Compound	Space group	Theory	Remark	Highest phonon wavenumber at q = 0 (without LO–TO splitting) [cm-1]
Sr5Bi2OTe	P4/mmm, No. 123	SevenNet-0 (machine-learned potential)	without LO-TO splitting	262